Relaxed structures from a DFT study of the aqueous equilibrium [Co(C2H7NO)(H2O)4]³⁺ ⇌ [Co(C2H6NO)(H2O)4]²⁺ + H⁺; ligand, in any protonation state: ethanolamine

They can include metastable forms and fragments. Learned potentials proposed many of the starting structures.

A dissolved species (2 C, 1 Co, 16 H, 1 N and 6 O atoms, charge +2, singlet), relaxed in B3LYP-D4 in a continuum of water:
26
pbc="F F F"
Co -0.258 -0.798 0.587
N 1.094 0.601 0.562
C 0.867 1.953 -0.005
C 0.868 1.995 -1.519
O -0.22 1.213 -2.046
H 1.313 0.703 1.558
H 1.929 0.184 0.133
H 1.685 2.604 0.34
H -0.07 2.353 0.407
H 0.758 3.043 -1.836
H 1.82 1.604 -1.916
O -1.525 -2.311 0.612
O 0.256 -1.318 -1.256
O 1.133 -1.964 1.268
O -0.641 -0.275 2.316
O -1.7 0.282 -0.081
H -2.443 -2.021 0.467
H -1.469 -0.704 2.585
H 1.139 -2.851 0.864
H 0.116 -0.547 -1.86
H -1.976 0.929 0.593
H -0.416 1.479 -2.959
H -1.53 -2.815 1.444
H 0.995 -2.096 2.224
H -1.418 0.793 -0.886
H -0.303 -2.037 -1.597

A dissolved species (2 C, 1 Co, 14 H, 1 N and 5 O atoms, charge +2, singlet), relaxed in B3LYP-D4 in a continuum of water:
23
pbc="F F F"
Co 0.285 -0.319 -0.361
N 0.438 0.603 1.32
C -0.938 0.958 1.769
C -1.701 1.295 0.5
O -1.462 0.263 -0.441
H 0.929 0.037 2.02
H 1 1.446 1.164
H -1.367 0.074 2.259
H -0.902 1.789 2.489
H -2.785 1.36 0.697
H -1.369 2.278 0.11
O 0.03 -1.277 -2.067
O 0.878 1.283 -1.274
O -0.298 -1.897 0.592
O 2.171 -0.951 -0.303
H -0.897 -1.19 -2.354
H 2.358 -1.663 -0.94
H -1.274 -1.905 0.605
H 0.208 1.598 -1.907
H 1.699 1.158 -1.784
H 0.563 -0.925 -2.802
H -0.027 -2.72 0.147
H 2.46 -1.297 0.56

A dissolved species (2 C, 1 Co, 14 H, 1 N and 5 O atoms, charge +2, singlet), relaxed in B3LYP-D4 in a continuum of water:
23
pbc="F F F"
Co -0.643 -0.242 -0.147
N 1.139 -0.941 -0.332
C 2.118 0.155 -0.112
C 1.618 1.006 1.032
O 0.235 1.313 0.697
H 1.266 -1.688 0.36
H 1.268 -1.364 -1.257
H 3.113 -0.258 0.112
H 2.178 0.745 -1.037
H 2.182 1.943 1.121
H 1.64 0.46 1.987
O -0.784 -1.126 1.569
O -2.422 0.559 0.15
O -1.465 -1.7 -0.91
O -0.454 0.612 -1.867
H -0.958 -2.022 -1.671
H -1.206 -1.993 1.42
H -0.424 1.584 -1.801
H -2.505 1.473 -0.174
H -1.203 0.401 -2.454
H -1.368 -0.648 2.185
H -0.233 1.69 1.462
H -3.092 0.043 -0.334

A dissolved species (2 C, 1 Co, 14 H, 1 N and 5 O atoms, charge +2, singlet), relaxed in B3LYP-D4 in a continuum of water:
23
pbc="F F F"
Co 0.449 -0.247 0.223
N -1.465 -0.1 0.361
C -1.965 0.535 -0.891
C -0.894 1.533 -1.296
O 0.359 0.874 -1.236
H -1.677 0.485 1.176
H -1.905 -1.012 0.521
H -2.948 0.998 -0.718
H -2.067 -0.255 -1.648
H -0.919 2.41 -0.62
H -1.062 1.895 -2.325
O 0.604 -1.449 1.8
O 2.402 -0.38 -0.015
O 0.218 -1.765 -0.952
O 0.627 1.27 1.414
H -0.147 -2.048 1.954
H 1.388 -2.025 1.768
H 2.918 -0.029 0.732
H 2.675 0.143 -0.79
H 0.935 -2.418 -0.861
H 0.261 -1.443 -1.872
H 1.153 1.989 1.02
H 1.061 1.04 2.255

A dissolved species (2 C, 1 Co, 14 H, 1 N and 5 O atoms, charge +2, singlet), relaxed in B3LYP-D4 in a continuum of water:
23
pbc="F F F"
Co 0.138 -0.184 0.506
N 0.41 -0.549 -1.361
C -0.731 0.05 -2.11
C -1.066 1.336 -1.375
O -1.144 1.043 0.009
H 1.298 -0.121 -1.644
H 0.489 -1.556 -1.533
H -0.455 0.21 -3.163
H -1.57 -0.657 -2.062
H -2.034 1.743 -1.714
H -0.288 2.099 -1.578
O 1.465 -1.562 1.051
O -1.224 -1.559 0.537
O 1.522 1.17 0.433
O -0.236 0.2 2.406
H 2.373 -1.416 0.731
H 2.178 1.087 1.149
H -1.257 -2.033 1.388
H 0.508 0.603 2.887
H 1.142 2.063 0.517
H -0.968 0.839 2.479
H 1.544 -1.673 2.015
H -2.094 -1.132 0.433

A dissolved species (2 C, 1 Co, 14 H, 1 N and 5 O atoms, charge +2, singlet), relaxed in B3LYP-D4 in a continuum of water:
23
pbc="F F F"
Co 0.1 0.275 -0.582
N 0.964 -1.183 0.328
C 0.095 -1.673 1.427
C -0.539 -0.471 2.09
O -1.097 0.31 0.997
H 1.859 -0.84 0.691
H 1.173 -1.93 -0.341
H 0.683 -2.255 2.152
H -0.673 -2.323 0.988
H -1.348 -0.762 2.774
H 0.203 0.14 2.624
O -1.093 -0.993 -1.413
O 1.317 1.507 0.274
O 1.27 0.089 -1.992
O -0.885 1.785 -1.376
H -1.357 1.198 1.299
H -0.871 -1.085 -2.357
H -2.033 -0.743 -1.366
H 0.903 2.324 0.606
H 2.003 1.78 -0.362
H 1.034 0.749 -2.662
H -0.324 2.544 -1.619
H -1.382 1.556 -2.181

A dissolved species (2 C, 1 Co, 16 H, 1 N and 6 O atoms, charge +2, singlet), relaxed in B3LYP-D4 in a continuum of water:
26
pbc="F F F"
Co -0.516 -0.711 0.622
N 1.29 0.088 0.318
C 1.498 1.471 -0.179
C 1.224 1.625 -1.661
O -0.157 1.324 -1.944
H 1.744 0.006 1.233
H 1.795 -0.57 -0.287
H 2.55 1.751 -0.011
H 0.874 2.155 0.412
H 1.442 2.662 -1.954
H 1.868 0.947 -2.247
O 0.413 -2.383 0.948
O -0.634 -1.185 -1.237
O -0.379 -0.33 2.516
O -2.196 -1.447 0.958
O -1.432 0.96 0.354
H 0.075 -2.859 1.728
H -2.161 -2.405 0.811
H -1.219 -0.645 2.902
H -0.512 -0.357 -1.778
H -1.209 1.338 -0.535
H -0.411 1.678 -2.811
H 0.321 -3 0.199
H -0.34 0.623 2.714
H -2.387 0.762 0.346
H -1.539 -1.501 -1.415

A dissolved species (2 C, 1 Co, 14 H, 1 N and 5 O atoms, charge +2, singlet), relaxed in B3LYP-D4 in a continuum of water:
23
pbc="F F F"
Co -0.059 -0.431 -0.545
N -0.417 -0.781 1.309
C -0.576 0.504 2.036
C 0.459 1.47 1.504
O 0.315 1.418 0.056
H -1.257 -1.361 1.392
H 0.366 -1.325 1.687
H -0.449 0.352 3.117
H -1.59 0.877 1.844
H 1.48 1.162 1.771
H 0.273 2.496 1.847
O -1.915 0.051 -0.776
O 0.282 0.002 -2.443
O -0.454 -2.182 -0.957
O 1.785 -0.929 -0.264
H 1.067 1.854 -0.383
H -2.05 0.936 -1.159
H -2.362 -0.581 -1.367
H -0.051 0.876 -2.714
H 1.218 -0.02 -2.708
H -0.436 -2.251 -1.924
H 2.437 -0.328 -0.669
H 1.935 -1.809 -0.656

A dissolved species (2 C, 1 Co, 14 H, 1 N and 5 O atoms, charge +2, quintet), relaxed in B3LYP-D4 in a continuum of water:
23
pbc="F F F"
Co 0.173 0.596 -0.129
N -0.434 -1.28 0.702
C -0.481 -2.224 -0.435
C -1.043 -1.451 -1.624
O -0.447 -0.176 -1.654
H -1.356 -1.173 1.134
H 0.201 -1.608 1.433
H -1.088 -3.115 -0.214
H 0.548 -2.544 -0.651
H -2.137 -1.307 -1.519
H -0.866 -1.967 -2.582
O 0.713 1.208 1.803
O 2.193 -0.008 -0.313
O -1.663 1.58 0.301
O 0.766 2.403 -0.962
H 0.362 3.217 -0.617
H -1.574 2.4 0.815
H 2.845 0.673 -0.079
H -0.003 1.217 2.461
H 1.449 0.721 2.212
H -2.322 1.048 0.778
H 2.45 -0.797 0.193
H 1.716 2.587 -1.053

A dissolved species (2 C, 1 Co, 14 H, 1 N and 5 O atoms, charge +2, quintet), relaxed in B3LYP-D4 in a continuum of water:
23
pbc="F F F"
Co -0.255 0.413 0.891
N 1.439 0.418 -0.387
C 1.403 -0.728 -1.32
C -0.008 -0.866 -1.848
O -0.86 -0.868 -0.679
H 1.437 1.306 -0.899
H 2.292 0.402 0.178
H 2.11 -0.593 -2.152
H 1.689 -1.63 -0.76
H -0.141 -1.806 -2.402
H -0.283 -0.015 -2.491
O -2.106 0.01 1.717
O 0.381 -1.358 1.867
O 0.421 1.541 2.092
O -1.26 1.923 -0.223
H -1.799 -0.818 -0.926
H -2.884 0.319 1.222
H -2.288 -0.912 1.968
H 1.294 -1.311 2.2
H 0.361 -2.135 1.282
H 1.187 2.122 1.942
H -1.257 1.784 -1.185
H -0.872 2.804 -0.089

A dissolved species (2 C, 1 Co, 16 H, 1 N and 6 O atoms, charge +2, quintet), relaxed in B3LYP-D4 in a continuum of water:
26
pbc="F F F"
Co -1.091 -0.279 0.845
N 2.362 -0.331 -1.88
C 1.129 -0.083 -2.687
C 0.006 0.394 -1.78
O -0.259 -0.567 -0.799
H 3.122 -0.722 -2.453
H 2.716 0.534 -1.448
H 0.87 -1.033 -3.175
H 1.372 0.667 -3.451
H 0.288 1.362 -1.322
H -0.886 0.584 -2.406
O -1.589 0.079 2.932
O -0.092 -2.046 1.522
O 0.652 0.862 1.427
O -2.744 -1.052 0.623
O -1.856 1.684 0.456
H 0.54 -2.365 0.856
H -1.042 -0.394 3.581
H 0.852 0.879 2.377
H -2.378 1.744 -0.361
H -3.333 -0.903 1.381
H 0.425 -1.931 2.336
H 2.17 -1 -1.12
H -1.552 1.013 3.197
H -1.147 2.341 0.359
H 1.466 0.564 0.99

A dissolved species (2 C, 1 Co, 16 H, 1 N and 6 O atoms, charge +2, quintet), relaxed in B3LYP-D4 in a continuum of water:
26
pbc="F F F"
Co 0.767 0.808 -0.195
N -1.513 -2.072 -0.979
C -0.596 -2.488 0.118
C -0.755 -1.63 1.361
O -0.604 -0.219 1.113
H -1.497 -2.755 -1.747
H -1.187 -1.141 -1.372
H 0.424 -2.429 -0.28
H -0.812 -3.532 0.384
H 0.021 -1.926 2.081
H -1.741 -1.785 1.821
O -0.255 0.206 -1.653
O -0.602 2.455 -0.006
O 2.114 -0.397 -0.019
O 1.904 2.196 -1.337
O 1.553 1.785 1.583
H 1.374 2.954 -1.638
H 2.751 -0.178 0.683
H 1.693 2.742 1.495
H -0.8 2.764 0.893
H -0.087 0.652 -2.498
H -1.477 0.201 1.06
H -2.489 -1.991 -0.665
H -1.462 2.291 -0.429
H 2.29 1.813 -2.143
H 0.989 1.676 2.368

A dissolved species with 12 outer waters (2 C, 1 Co, 38 H, 1 N and 17 O atoms, charge +2, singlet), relaxed in B3LYP-D4 in a continuum of water:
59
pbc="F F F"
Co 0.148 0.861 0.499
N 0.11 1.619 2.269
C -1.311 1.869 2.623
C -1.969 2.407 1.365
O -1.57 1.594 0.27
H 0.563 1.016 2.962
H 0.639 2.496 2.238
H -1.755 0.911 2.92
H -1.38 2.571 3.467
H -3.067 2.388 1.46
H -1.656 3.455 1.197
O 0.044 0.075 -1.289
O 0.929 2.502 -0.16
O -0.596 -0.782 1.21
O 1.952 0.159 0.718
H -0.822 0.165 -1.73
H 2.166 -0.615 0.122
H -1.599 -0.818 1.177
H 0.319 2.912 -0.826
H 1.81 2.373 -0.628
H 0.776 0.201 -1.946
H -0.302 -1.577 0.674
H 2.193 -0.135 1.643
O -4.24 1.652 -3.234
H -3.973 2.57 -3.066
H -3.987 1.494 -4.157
O 2.27 0.011 -2.751
H 2.484 -0.802 -2.227
H 2.317 -0.233 -3.688
O 0.008 -2.908 -0.267
H -0.728 -2.837 -0.937
H -0.108 -3.764 0.172
O -3.241 -1.073 1.089
H -3.461 -2.015 1.149
H -3.392 -0.83 0.151
O -2.045 -2.529 -1.968
H -2.327 -1.595 -1.82
H -1.803 -2.576 -2.905
O 3.178 2.262 -1.518
H 2.993 1.438 -2.031
H 3.95 2.053 -0.969
O 2.488 -1.908 -0.888
H 1.655 -2.415 -0.744
H 3.239 -2.493 -0.629
O 2.597 -0.575 3.191
H 3.265 -1.277 3.209
H 1.764 -0.991 3.527
O -2.855 0.06 -1.438
H -3.365 0.594 -2.088
H -2.495 0.703 -0.768
O 0.104 -1.462 3.84
H -0.224 -1.289 2.93
H -0.019 -2.413 3.98
O 4.659 -3.438 -0.198
H 4.617 -4.355 -0.512
H 4.782 -3.516 0.762
O -1.128 3.311 -1.741
H -1.484 2.644 -1.097
H -1.118 2.854 -2.596

A dissolved species with 12 outer waters (2 C, 1 Co, 38 H, 1 N and 17 O atoms, charge +2, singlet), relaxed in B3LYP-D4 in a continuum of water:
59
pbc="F F F"
Co 0.862 -0.54 0.06
N 2.707 -1.088 0.051
C 3.556 0.089 0.354
C 2.862 0.896 1.427
O 1.502 1.068 0.975
H 2.832 -1.815 0.761
H 2.977 -1.492 -0.865
H 4.557 -0.229 0.679
H 3.656 0.678 -0.567
H 3.328 1.883 1.558
H 2.862 0.363 2.39
O 0.669 -1.399 1.799
O -1 0.145 0.157
O 0.295 -2.115 -0.799
O 1.161 0.322 -1.631
H 0.742 -2.236 -1.658
H 0.599 -2.388 1.698
H 1.192 1.323 -1.567
H -1.095 1.116 -0.056
H 0.466 0.112 -2.312
H -0.148 -1.1 2.275
H 0.923 1.402 1.747
H -1.587 -0.352 -0.475
O 0.122 1.915 2.976
H -0.539 1.205 3.123
H -0.407 2.702 2.7
O 1.148 -2.418 -3.592
H 0.89 -3.177 -4.135
H 0.491 -1.709 -3.775
O -1.562 -0.282 2.816
H -2.335 -0.708 3.215
H -1.779 -0.107 1.876
O 0.589 -3.956 1.03
H -0.246 -4.425 1.178
H 0.451 -3.411 0.198
O -1.43 4 2.074
H -1.106 4.912 2.139
H -2.315 3.989 2.523
O 1.102 2.967 -1.602
H 0.242 3.039 -1.119
H 1.761 3.36 -1.011
O -4.305 -3.172 -1.133
H -4.098 -4.11 -1.273
H -4.647 -3.132 -0.226
O -0.66 -0.348 -3.503
H -1.032 0.299 -4.12
H -1.41 -0.714 -2.974
O -1.296 2.761 -0.322
H -1.395 3.262 0.529
H -2.07 2.989 -0.86
O -2.149 -1.502 -1.577
H -1.301 -1.959 -1.309
H -2.898 -2.118 -1.405
O 3.645 -2.069 -2.527
H 2.787 -2.159 -3.004
H 4.105 -1.342 -2.973
O -3.845 3.901 3.322
H -3.856 3.221 4.014
H -4.569 3.652 2.725
